Calculated properties

With PBE, we obtain for ScSr2BiO6 (Imm2) a density of 6.056 g/cm³, a mean distance to the nearest neighbour of 2.229 Å, a lattice constant a of 5.881 Å, a lattice constant b of 8.319 Å, a lattice constant c of 5.886 Å and a mean distance from the Sr site to its 3 nearest neighbours of 2.883 Å.
With LDA, we obtain for TaNbW2Se8 (Cmmm) a density of 8.158 g/cm³, a mean distance to the nearest neighbour of 2.484 Å, a lattice constant a of 8.746 Å, a lattice constant b of 8.812 Å, a lattice constant c of 6.726 Å and a mean distance from the Se site to its 3 nearest neighbours of 2.518 Å.